Computed values

According to r2SCAN+rVV10, C15H20N2O2 [C2] has an electron mass 6° off the c-axis of 3.6 m₀, a me*[010] of 30 m₀ and a me* at 6° from the (100) plane normal of 32 m₀.

According to r2SCAN+rVV10, KSnVTe4 [Pm] has a me*[010] of 0.71 m₀, an electron m* at 19° relative to [10−1] of 4.2 m₀ and an electron m* at 7° relative to [101] of 6.8 m₀.

According to r²SCAN, PtSe [P42/m] has a me* (∥ ab) of 0.41 m₀ and an electron effective mass along [001] of 0.76 m₀.

At the r2SCAN+U level, Y2TiVO6 [P2_1/c] shows a me*[010] of 1.3 m₀, a me* along a of 1.5 m₀ and a me* (⊥ ab) of 8.1 m₀.

At the r2SCAN+rVV10 level, Rb2CaNpTe4 [P2/m] shows a me*[010] of 2.0 m₀ and an electron mass 3° off the a-axis of 23 m₀.

At the r2SCAN+rVV10 level, BaAgMgCl6 [C2] shows a me*[010] of 6.4 m₀ and an effective electron mass along a* of 10 m₀.

At the r2SCAN+U level, epsilon-FeO(OH) [Pmn2_1] shows a me* along a of 1.4 m₀ and a me*[010] of 25 m₀.

At the r2SCAN+rVV10 level, DyI3 [C2/m] shows a me*[010] of 0.58 m₀, an electron m* at 10° relative to [101] of 0.71 m₀ and an electron m* at 10° relative to [10−1] of 1.5 m₀.